{"formula": "RbYO2", "sg": "R-3m, no. 166", "case": "Rb_i", "xc": "DD-RSH-CAM", "remark": "further charges may be stable", "(0/+1) level relative to the valence band maximum [eV]": 6.39, "(0/+1) level's depth below the conduction band minimum [eV]": 0.42}
{"formula": "Cu3NbSe2S2", "sg": "Cmm2", "case": "Ti on Nb's site", "xc": "r2SCAN with HSE06 band edges", "(-1/0) level relative to the valence band maximum [eV]": 0.23, "(-1/0) level's depth below the conduction band minimum [eV]": 2.09}